Simulation summary

| formula | symmetry | theory | result | expt. |
|---|---|---|---|---|
| PdBrF | P21 | r²SCAN+rVV10 | density ρ 5.75 g/cc; energy above the lowest-energy combination of other phases 42 meV per atom; cohesive energy 3.14 eV atom⁻¹ | - |
| potassium copper selenide KCu2Se2 | I4/mmm | rev-vdW-DF2 | density ρ 5.07 g/cc; energy above the lowest-energy combination of other phases -32 meV per atom; Fermi-level density of states 0.55 per eV per atom | - |
| FeAuC3N3 | P-1 | r²SCAN | density ρ 4.26 g/cc; energy above the lowest-energy combination of other phases 483 meV per atom; cohesive energy 5.22 eV atom⁻¹ | - |
| Pb2CuB2O6 | C2/m | r²SCAN+rVV10 | density ρ 7.31 g/cc; energy above the lowest-energy combination of other phases 14 meV per atom; cohesive energy 5.48 eV atom⁻¹ | Pb2CuB2O6 (P21/c): density 7.172 g/cm³ (X-ray density) |
| FeBrF | C2/m | r²SCAN+rVV10 | density ρ 4.63 g/cc; energy above the lowest-energy combination of other phases 68 meV per atom; cohesive energy 3.91 eV atom⁻¹ | - |
| Mn-Pt-Al compound MnPtAl | P63/mmc | r²SCAN | density ρ 10.30 g/cc; energy above the lowest-energy combination of other phases -19 meV per atom; cohesive energy 5.00 eV atom⁻¹; Fermi-level density of states 0.31 per eV per atom | - |
| CuScMoCl7 | P-1 | r²SCAN+rVV10 | density ρ 3.33 g/cc; energy above the lowest-energy combination of other phases 19 meV per atom; cohesive energy 3.97 eV atom⁻¹ | - |
| calcium gold phosphide CaAuP | F-43m | r²SCAN | density ρ 6.73 g/cc; cohesive energy 3.66 eV atom⁻¹; Fermi-level density of states 0.01 per eV per atom | - |
| Li-Nb-Co compound LiNbCo2 | Fm-3m | r²SCAN | density ρ 7.11 g/cc; energy above the lowest-energy combination of other phases 127 meV per atom; cohesive energy 4.30 eV atom⁻¹; Fermi-level density of states 0.34 per eV per atom | - |
| tetragonal KN3 | I4/mcm | r²SCAN+rVV10 | density ρ 2.13 g/cc; energy above the lowest-energy combination of other phases -43 meV per atom; cohesive energy 4.07 eV atom⁻¹ | density 2.04 g/cm³ (293 K) |
| thallium mercury fluoride TlHgF2 | P4/nmm | r²SCAN+rVV10 | density ρ 9.69 g/cc; energy above the lowest-energy combination of other phases 7 meV per atom; cohesive energy 2.84 eV atom⁻¹ | - |
| thallium technetium chloride Tl2TcCl6 | Fm-3m | r²SCAN+rVV10 | density ρ 5.20 g/cc; energy above the lowest-energy combination of other phases -119 meV per atom; cohesive energy 3.37 eV atom⁻¹ | - |